AuCu5Sn4Bi2 (Cm), -2.25% biaxial strain in the (001) plane by r2SCAN meta-GGA => largest Au–ligand distance in the first coordination shell 2.996 angstrom, strain along the (001) plane normal 1.972 %